Computed values

triclinic LiV3O6 (lithium vanadium oxide) in P1 | r2SCAN+U+rVV10 | magnetic moment 0.00 μ_B/atom
BaAu3Sb in P4/nmm | r2SCAN | magnetic moment 0.00 μ_B/atom
monoclinic LiVF5·H2O in C2 | r2SCAN+U (remark: the magnetic order is undecided) | magnetic moment 0.10 μ_B/atom
cubic Sm2Zr2O7 (samarium zirconium oxide) in Fd-3m | HSE06 (remark: 4f moments left out) | magnetic moment 0.00 μ_B/atom
orthorhombic TaWB2 (tantalum tungsten boride) in Amm2 | r2SCAN | magnetic moment 0.00 μ_B/atom
tetragonal Sr2CuO2Se in P4/mmm | r2SCAN | magnetic moment 0.00 μ_B/atom
L10 TiHg | LDA | magnetic moment 0.00 μ_B/atom
Sr2Ru3O8 in C2/m | PBE0 | magnetic moment 0.00 μ_B/atom
tetragonal ScMg2Sn intermetallic in P4/mmm | r2SCAN | magnetic moment 0.00 μ_B/atom
Ca2(CO3)F2 in Pbcn | r2SCAN | magnetic moment 0.00 μ_B/atom
orthorhombic Ca5V3O12 (calcium vanadium oxide) in P2_12_12_1 | r2SCAN+U (remark: the magnetic order is undecided) | magnetic moment 0.00 μ_B/atom
cubic ThAu2Cd intermetallic in Fm-3m | r2SCAN | magnetic moment 0.00 μ_B/atom
monoclinic Pd2PbBi intermetallic in Cm | r2SCAN+rVV10 | magnetic moment 0.00 μ_B/atom
monoclinic CaCu2V2O8 (calcium copper vanadium oxide) in P2_1/c | r2SCAN+U (remark: the magnetic order is undecided) | magnetic moment 0.00 μ_B/atom
tetragonal ordered Hf0.5Ti0.5Ru in P4/mmm | r2SCAN | magnetic moment 0.00 μ_B/atom
antiperovskite Mn3PtN in Pm-3m | r2SCAN | magnetic moment 0.00 μ_B/atom